First-principles data

- orthorhombic Cu₇Pt₅ in C222: DFT-r2SCAN plasma energy ħω_p 4.58 eV, RMS Fermi velocity 5.79 ×10⁵ m/s, interconnect figure of merit ρλ 14.6 ×10⁻¹⁶ Ω m², ωp,min 3.62 eV, largest intraband plasma frequency 5.91 eV, resistivity scaling figure of merit ρλ for the best axis 9.22 ×10⁻¹⁶ Ω m²
- tetragonal ordered Hf₀.₅Zr₀.₅Fe in P4/mmm: DFT-r2SCAN plasma energy ħω_p 3.94 eV, RMS Fermi velocity 5.19 ×10⁵ m/s, interconnect figure of merit ρλ 17.2 ×10⁻¹⁶ Ω m², ωp,min 3.37 eV, largest intraband plasma frequency 4.19 eV, resistivity scaling figure of merit ρλ for the best axis 15.3 ×10⁻¹⁶ Ω m²
- rhombohedral PtSb₃Te₄Y₈ in R-3m: r2SCAN+rVV10 plasma energy ħω_p 2.29 eV, RMS Fermi velocity 3.96 ×10⁵ m/s, interconnect figure of merit ρλ 41.4 ×10⁻¹⁶ Ω m², ωp,min 2.26 eV, largest intraband plasma frequency 2.35 eV, resistivity scaling figure of merit ρλ for the best axis 38.8 ×10⁻¹⁶ Ω m²
- Ca2Cu5Zn5 in Pmmm: DFT-r2SCAN plasma energy ħω_p 6.47 eV, RMS Fermi velocity 8.51 ×10⁵ m/s, interconnect figure of merit ρλ 10.5 ×10⁻¹⁶ Ω m², ωp,min 5.56 eV, largest intraband plasma frequency 7.98 eV, resistivity scaling figure of merit ρλ for the best axis 7.21 ×10⁻¹⁶ Ω m²